Computed values

| Compound | Space group | Method | Elastic constant (C44) [GPa] | Elastic constant (C55) [GPa] | Elastic constant (C66) [GPa] |
|---|---|---|---|---|---|
| CaRhAl | Pnma | DFT (r2SCAN) | 47.5 | 31.7 | 29.2 |